Compound & Space group & Case & Functional & Remark & Result & observed \\
\hline
KSrSb & P63/mmc, No. 194 & - & DFT (r2SCAN) & - & average electron effective mass 0.33 m0 & - \\
KAlGe & P-6m2 & - & hybrid DFT (HSE06) & doubtful: it includes the strain energy of another functional's geometry & ΔE_f -0.17 eV/atom & - \\
LaHgHfBi3 & P21/m, No. 11 & - & hybrid DFT (HSE06) & - & theoretical band gap E_g 0.00 eV & - \\
Sr2NiP & Amm2, No. 38 & - & SevenNet-0 (machine-learned potential) & - & min. optical phonon freq. at Γ (imag. as negative) 78.00 cm-1 & - \\
hcp Ru & - & +1.5% uniaxial strain along [0001] & hybrid DFT (HSE06) & without LO-TO splitting & highest phonon wavenumber at q = 0 (without LO–TO splitting) 243 cm-1 & - \\
ScMoV4 & F-43m, No. 216 & on the lattice of ScMoCr4 & hybrid DFT (HSE06) & - & min. optical phonon freq. at Γ (imag. as negative) 11.34 cm-1 & - \\
kotulskite (PdTe) & - & - & HSE12 & - & average DOS within approximately ±0.2 eV of the Fermi level 0.371 states/eV per atom; average electron speed at the Fermi level 7.184 10⁵ m/s & - \\
NbW2C2N & Amm2, No. 38 & - & HISS & - & average DOS within approximately ±0.2 eV of the Fermi level 0.049 states/eV per atom; Hill shear modulus 309.3 GPa; Young's modulus (Voigt–Reuss–Hill average) 744.4 GPa; polycrystalline Poisson's ratio ν (Hill average) 0.203; v_L (polycrystal) 7.884 km/s; isotropic aggregate V_S 4.811 km/s & - \\
Ag2TlGaSSe3 & P1, No. 1 & - & r2SCAN+D3(BJ)-ATM+SOC & - & theoretical band gap E_g 0.30 eV & - \\
Li3N & Pm-3m, No. 221 & +1.5% uniaxial strain along [001] & r2SCAN0 & - & theoretical band gap E_g 2.57 eV & unstrained Li3N (P6/mmm): band gap 2.2 eV (300 K) \\
V2Fe & P-3m1, No. 164 & on the lattice of V2Ru & MS2 & - & average DOS within approximately ±0.2 eV of the Fermi level 0.434 states/eV per atom & - \\
LiYSe2 & P-3m1 & - & DFT (PBEsol) & - & theoretical smallest valence-to-conduction band gap at the same k-point 2.016 eV & - \\
Mg2GaSn & I4/mmm, No. 139 & on the lattice of Mg2AlSn & hybrid DFT (HSE06) & - & average DOS within approximately ±0.2 eV of the Fermi level 0.377 states/eV per atom; average electron speed at the Fermi level 14.05 10⁵ m/s & - \\
ZrPb2S5Se & P3m1, No. 156 & - & r2SCAN+rVV10 & - & ΔE_f -0.72 eV/atom & - \\
Y2Rh3Ge & R-3m & - & hybrid DFT (HSE06) & - & average DOS within approximately ±0.4 eV of the Fermi level 0.404 states/eV per atom & - \\
Pt3Pd2 & P-3m1, No. 164 & - & SevenNet-l3i5 (machine-learned potential) & - & min. optical phonon freq. at Γ (imag. as negative) 41.07 cm-1 & - \\
Ga9NAs8 & P31m, No. 157 & - & DFT (r2SCAN) & - & ΔE_f -0.39 eV/atom & - \\
KInC2O6 & R-3, No. 148 & - & vdW-DF2 & - & ΔE_f -1.77 eV/atom & - \\
LiSrCuF6 & P312, No. 149 & - & WC & doubtful & directionally averaged hole effective mass (harmonic mean) 5.016 m0 & - \\
MgCu2SiS2Se2 & C2, No. 5 & - & DFT (PBEsol) & - & atomic volume 19.8 Å³/atom & - \\
ScRuGe & P-62m, No. 189 & - & DFT (r2SCAN) & - & basal-plane resistivity due to electron-phonon scattering at 300 K 1126 μΩ cm; 300 K lattice-scattering resistivity along c 27.04 μΩ cm; λ_ep 0.375; mean free path of electrons at 300 K 3.858 nm & - \\
BaSrAg2S2Se & Cm, No. 8 & at 2 GPa & PET-OMat-S+D3(BJ) (machine-learned potential) & - & atomic volume 25.3 Å³/atom & - \\
Cs2AuI & R3m & - & PET-MAD-S 1.6 (machine-learned potential) & - & bulk modulus B 9 GPa & - \\
TlInZnSiTe4 & I222, No. 23 & +1% uniaxial strain along [100] & hybrid DFT (HSE06) & without LO-TO splitting & highest phonon wavenumber at q = 0 (without LO–TO splitting) 357 cm-1 & - \\
PtLi2Cu4 & I4/mmm, No. 139 & - & DFT (r2SCAN) & - & D_calc 8.116 g/cm^3; mean distance to the closest neighbouring atom 2.478 Å; a 4.957 Å; cell length c 7.714 Å; avg. NN distance at the Li site (10 neighbors) 2.580 Å & - \\
Pt8NiAu & P4/m, No. 83 & - & DFT (LDA) & - & average DOS within approximately ±0.4 eV of the Fermi level 1.469 states/eV per atom; spin polarisation of the electronic states near the Fermi level -8.79 %; largest on-site spin moment 0.454 Bohr magnetons & - \\
MgTiNiCu & F-43m, No. 216 & - & DFT (r2SCAN) & - & room-temperature resistivity 26.8 μΩ cm & - \\
Ca2Ir2AlSi & P4mm, No. 99 & - & DFT (PBEsol) & - & (ρλ)_ab 19.35 10⁻¹⁶ Ω m²; (ρλ)_c 21.62 10⁻¹⁶ Ω m²; polycrystalline Poisson's ratio ν (Hill average) 0.223; v_L (polycrystal) 4.450 km/s; isotropic aggregate V_S 2.658 km/s; Debye temperature derived from elastic moduli 320.9 K & - \\
Ba2SeH2 & I4/mmm, No. 139 & -0.5% biaxial strain in the (100) plane & hybrid DFT (HSE06) & - & min. optical phonon freq. at Γ (imag. as negative) 71.83 cm-1 & - \\
GaBiS2 & P2/c, No. 13 & on the lattice of AlBiS2 & DFT (PBEsol) & - & mean distance to the closest neighbouring atom 2.497 Å; avg. NN distance at the Ga site (6 neighbors) 2.421 Å & - \\
Si7C & I-42m & at 2.5 GPa & DFT (r2SCAN) & - & a 5.138 Å; cell length c 10.17 Å; D_calc 2.579 g/cm^3; mean distance to the closest neighbouring atom 2.081 Å; shortest Si nearest-neighbour distance 1.933 Å; longest Si bond length in the first coordination shell 2.380 Å & - \\
Cs2AgAs & Cmcm, No. 63 & - & DFT (r2SCAN) & - & a 11.18 Å; b-axis length 8.185 Å; cell length c 6.468 Å; D_calc 5.036 g/cm^3; mean distance to the closest neighbouring atom 3.154 Å; average distance between Cs and its 15 nearest neighbours 4.020 Å & - \\